Simulation summary

At the r2SCAN+U, by a search for non-collinear orders level, Fe9O10 in P-1 shows a total magnetization from a noncollinear calculation of 0.00 μB per formula unit.

At the r2SCAN+U, by a search for non-collinear orders level, angelellite (Fe4O3(AsO4)2) shows a total magnetization from a noncollinear calculation of 0.00 μB per formula unit.

At the r2SCAN+U, by a search for non-collinear orders level, hexagonal FeInO3 in P63/mmc shows a total magnetization from a noncollinear calculation of 0.00 μB per formula unit.

According to r2SCAN+U, by a search for non-collinear orders, MgFeGe2O6 in C2/c has a total magnetization from a noncollinear calculation of 0.00 μB per formula unit.

At the r2SCAN+U, by a search for non-collinear orders level, ZnMnFe4O8 in F-43m shows a total magnetization from a noncollinear calculation of 15.00 μB per formula unit.

According to r2SCAN, by a search for non-collinear orders, Nd2Mn3Cu9As7 in P-6 (remark: 4f moments left out) has a total magnetization from a noncollinear calculation of 0.00 μB per formula unit.

According to r2SCAN, by a search for non-collinear orders, HoFeO3 perovskite (remark: 4f moments left out) has a total magnetization from a noncollinear calculation of 0.00 μB per formula unit.

According to r2SCAN, by a search for non-collinear orders, D022 VPt3 in I4/mmm, no. 139 has a total magnetization from a noncollinear calculation of 0.00 μB per formula unit.

At the r2SCAN, by a search for non-collinear orders level, LaCoSb2 in P4/nmm shows a total magnetization from a noncollinear calculation of 0.00 μB per formula unit.

At the r2SCAN, by a search for non-collinear orders level, MnTiO3 in Pnma shows a total magnetization from a noncollinear calculation of 0.00 μB per formula unit.

At the r2SCAN, by a search for non-collinear orders level, orthorhombic Ca2MnPt2 in Immm, no. 71 shows a total magnetization from a noncollinear calculation of 0.00 μB per formula unit.